First-principles data

formula & space group & case & method & density of states within about 0.4 eV of the Fermi energy [states/eV per atom] \\
\hline
Ni3Sn2Sb2 & P1 & neutral Ni vacancy (next to 2 Ni, 3 Sb and 3 Sn), 35-atom cell & HSE06 hybrid DFT & 0.322 \\